DFT results

PBEsol+DMFT predicts that MnRuBr6 in C2/m, #12 (-0.8% biaxial strain in the (010) plane) has a max. long-lived d moment (PM state) of 4.798 Bohr magnetons and a maximum instantaneous local moment of a d shell of 4.818 Bohr magnetons.
PBEsol gives VMnAl2 in P4/mmm, #123 (remark: doubtful) a ⟨vF⟩ of 2.846 10⁵ m/s.
HSE06 gives In2O3 (indium oxide) in Cmc21, #36 (remark: doubtful) a directionally averaged hole effective mass (harmonic mean) of 2.657 m₀.
PBEsol predicts that Ag3SO4F in P-43m, #215 (remark: without LO-TO splitting) has a maximum zone-center phonon frequency (no LO-TO splitting) of 996 cm⁻¹.
SevenNet-0 (machine-learned potential) gives ZrSi6C3Ge4 in Cm, #8 (remark: doubtful: it relaxed to a cell whose proportions differ from the given one's by over 8%) a modulus of rigidity (Hill average) of 27.68 GPa, a Hill-averaged Young's modulus of 76.61 GPa, a ν (Hill average) of 0.384, a polycrystalline P-wave velocity of 5.631 km s⁻¹, an aggregate shear-wave velocity VS of 2.446 km s⁻¹ and a Debye temperature ΘD from the average sound velocity of 333.3 K.
rigid-ion Morse (force field) predicts that MgSiO3 in P21/c (+3% biaxial strain in the (100) plane, other dimensions held) (remark: doubtful) has a direction-averaged in-plane stress σip (positive for tension) of 4.178 GPa.
r2SCAN predicts that ordered HgBeSe0.5Te1.5 in P3m1, #156 (+2.4% biaxial strain in the (10-10) plane, other dimensions held) has a strain energy of 11.35 meV/atom and a direction-averaged in-plane stress σip (positive for tension) of 2.649 GPa.
r2SCAN predicts that ordered Si0.25Ge0.75 in P3m1, #156 (+1.5% biaxial strain in the (0001) plane) has a lattice strain Δd/d0 of the (0001) planes of -0.376 %.
HSE06 predicts that PbS (lead sulfide) in I4/mmm, #139 has a calculated band gap of 1.22 eV. Experiment gives PbS (Fm-3m) a band gap of 0.41 eV (direct).
r2SCAN predicts that GaIn5As3Sb3 in Pmm2, #25 (+1.2% uniaxial strain along [100]) has a longest center-to-vertex distance in the Sb coordination polyhedron of 2.837 Å and an average strain perpendicular to the loading direction of -0.317 %.
HSE06 gives Sr2HfPbSe6 in P4mm, #99 a mean density of states in a window of roughly ±0.2 eV centred on EF of 0.308 states/eV per atom.
PET-OMat-S (machine-learned potential) predicts that Pb3Ge3Si2 in R3m, #160 has an enthalpy of formation of 0.24 eV atom⁻¹.